| Formula | System | Functional | WBI of the Al–O bond to the leaving group | net atomic charge of the aluminum centre from intrinsic atomic orbitals [e] | Partial charge on the leaving oxygen from intrinsic atomic orbital analysis [e] | Wiberg bond order (WBO) of the forming aluminum–oxygen bond |
|---|---|---|---|---|---|---|
| TS1 for Al–O cleavage by H2SO4 in the Al2O3 cluster model Al(OH)2(H2O)-OAl(OH)2(H2O) in aqueous solution | 3 further explicit waters, etchant at 1 mol/L, its parts already together, a path on which the metal first binds the new group; at this point: Al-O forms and H transfer | ωB97M-V/SMD//B3LYP-D4 | 0.43 | 1.49 | -0.91 | 0.20 |